## Er2SbO2 (I4/mmm, #139)
r2SCAN results
density of states within about 0.2 eV of the Fermi level: 0.194 states/eV per atom
spin polarisation near the Fermi level: -36.84 %
largest spin moment on one atom: 2.926 μB

## Ta2Pd (P4/nmm), +0.75% shear strain between [001] and [100]
HSE06 results
density of states within about 0.2 eV of the Fermi level: 0.652 states/eV per atom
energy relative to the unstrained cell: 0.304 meV/atom
shear stress: 0.750 GPa

## CdGa (P-6m2, #187)
WC results
density of states within about 0.2 eV of the Fermi level: 0.421 states/eV per atom
Drude plasma energy (mean over directions): 10.20 eV
Drude plasma energy (in the basal plane): 10.62 eV
Drude plasma energy (along c): 9.299 eV
resistivity times mean free path, ρλ (mean over directions): 7.352 10⁻¹⁶ Ω m²
resistivity times mean free path, ρλ (in the basal plane): 6.695 10⁻¹⁶ Ω m²

## MoPt (P4/mmm, #123)
PBEsol results
density of states within about 0.2 eV of the Fermi level: 0.869 states/eV per atom
mean Fermi velocity: 4.516 10⁵ m/s
Drude plasma energy (mean over directions): 6.785 eV
Drude plasma energy (in the basal plane): 7.158 eV
Drude plasma energy (along c): 5.972 eV
resistivity times mean free path, ρλ (mean over directions): 6.525 10⁻¹⁶ Ω m²

## Ta3NbRh4In2 (Amm2, #38), +1.6% biaxial strain in the (010) plane, other dimensions held
WC results
density of states within about 0.2 eV of the Fermi level: 0.759 states/eV per atom

## Pt3Sn (P63/mmc)
WC results
density of states within about 0.2 eV of the Fermi level: 0.572 states/eV per atom

## CoNiGeSi3 (R3m, #160)
vdW-DF-C09 results
density of states within about 0.2 eV of the Fermi level: 0.193 states/eV per atom

## SrCaAg2Ga2 (P-3m1, #164)
WC results
density of states within about 0.2 eV of the Fermi level: 0.649 states/eV per atom

## SrAu2As2 (I4/mmm)
HSE06 results
density of states within about 0.2 eV of the Fermi level: 0.288 states/eV per atom

## MoCuAl4 (I4/mmm), on the lattice of TiCuAl4
PBEsol results
density of states within about 0.2 eV of the Fermi level: 0.160 states/eV per atom
Drude plasma energy (mean over directions): 4.143 eV
Drude plasma energy (in the basal plane): 3.921 eV
Drude plasma energy (along c): 4.555 eV
resistivity times mean free path, ρλ (mean over directions): 25.01 10⁻¹⁶ Ω m²
resistivity times mean free path, ρλ (in the basal plane): 30.39 10⁻¹⁶ Ω m²

## SnCuGe (F-43m, #216)
HISS results
remark: doubtful
density of states within about 0.2 eV of the Fermi level: 0.440 states/eV per atom
mean Fermi velocity: 11.28 10⁵ m/s

## LaPt2Al (R-3m, #166)
HSE06 results
density of states within about 0.2 eV of the Fermi level: 0.469 states/eV per atom
mean Fermi velocity: 6.123 10⁵ m/s